DFT results

GaBr3 (gallium bromide) (P21/c) by r2SCANh -> calculated band gap 4.6 eV
tetragonal dimanganese boride (I4/mcm) by optB86b-vdW -> ΔEf -0.4 eV atom⁻¹ [lab value: formation enthalpy -91.6 kJ/mol, or -0.316 eV/atom (tetragonal, 298 K)]